Calculated properties

gaseous OsOCl (name: chlorooxoosmium) was studied in ωB97M-V//ωB97X-D3(BJ) (remark: spin-contaminated), where its change in the anion's energy on relaxing from the neutral's geometry equals -0.25 eV.
gaseous PdF3 (name: palladium trifluoride) was studied in ωB97M-V//ωB97X-D3(BJ), where its change in the anion's energy on relaxing from the neutral's geometry equals -0.40 eV.
Within ωB97M-V//ωB97X-D3(BJ), gaseous Nb(NtBu)F (name: (tert-butylimido)fluoroniobium) (remark: a ground state's spin is unsure; spin-contaminated) is found to have a change in the anion's energy on relaxing from the neutral's geometry of -0.18 eV.
Within ωB97M-V//ωB97X-D3(BJ), gaseous RuH2 (name: ruthenium dihydride) (remark: spin-contaminated) is found to have a change in the anion's energy on relaxing from the neutral's geometry of -0.46 eV.
gaseous Ta(OMe) (name: methoxotantalum) was studied in ωB97M-V//ωB97X-D3(BJ), where its change in the anion's energy on relaxing from the neutral's geometry equals -0.23 eV.
Within ωB97M-V//ωB97X-D3(BJ), gaseous VO(NH2) (name: amidooxovanadium) is found to have a change in the anion's energy on relaxing from the neutral's geometry of -0.09 eV.
gaseous VI (name: vanadium monoiodide) was studied in ωB97M-V//ωB97X-D3(BJ) (remark: a ground state's spin is unsure), where its change in the anion's energy on relaxing from the neutral's geometry equals -0.09 eV.
Within ωB97M-V//ωB97X-D3(BJ), gaseous LaO (name: lanthanum monoxide) (remark: the ion may have a lower form) is found to have a change in the anion's energy on relaxing from the neutral's geometry of 0.06 eV.
gaseous NbCl5(PH3) (name: pentachloro(phosphine)niobium) was studied in ωB97M-V//ωB97X-D3(BJ), where its change in the anion's energy on relaxing from the neutral's geometry equals -0.40 eV.
Within ωB97M-V//ωB97X-D3(BJ), gaseous NCl (name: nitrogen monochloride) (remark: the ion is at best metastable) is found to have a change in the anion's energy on relaxing from the neutral's geometry of -0.17 eV.
Within ωB97M-V//ωB97X-D3(BJ), gaseous TeO3 (name: tellurium trioxide) is found to have a change in the anion's energy on relaxing from the neutral's geometry of -1.37 eV.
gaseous RuI4 (name: ruthenium tetraiodide) was studied in ωB97M-V//ωB97X-D3(BJ) (remark: a ground state's spin is unsure), where its change in the anion's energy on relaxing from the neutral's geometry equals -0.70 eV.
gaseous IrO(OH)2 (name: dihydroxooxoiridium) was studied in ωB97M-V//ωB97X-D3(BJ) (remark: a ground state's spin is unsure), where its change in the anion's energy on relaxing from the neutral's geometry equals -0.37 eV.